Simulation summary

SrPdAgGe2 [I-4m2], In replacing Pd (In(Pd)), 1/5 substitution
functional: hybrid DFT (HSE06)
ΔE_sub: 0.72 eV

ordered SrMg0.25Zn0.75 [Pmm2], La replacing Sr (La(Sr)) (next to 2 Mg and 5 Zn), 1/16 substitution
functional: DFT (PBEsol)
ΔE_sub: 0.18 eV

moissanite-6H (SiC), Sn replacing C (Sn(C)) (site 3 of 3), 1/24 substitution
functional: r2SCAN+D3(BJ)
remark: doubtful: the cell, or its vacuum, may be too small for this result
ΔE_sub: 8.99 eV

Rh3Co13 [P-6m2], Cu replacing Rh (Cu(Rh)) (site 1 of 2), 1/9 substitution
functional: DFT (r2SCAN)
ΔE_sub: 0.56 eV